Calculated properties

gas-phase dissociation of the weakly bound complex BF(OH2)⁻ into B(OH2) and F⁻; ωB97M-V//ωB97X-D3(BJ) (remark: not checked against measurements); dissociation energy at 0 K: 6.64 eV
gas-phase dissociation SnMe3(CH2Ph)⁻ → SnMe2(CH2Ph) + CH3⁻; ωB97M-V//ωB97X-D3(BJ) (remark: not checked against measurements; the ion is at best metastable); dissociation energy at 0 K: 2.45 eV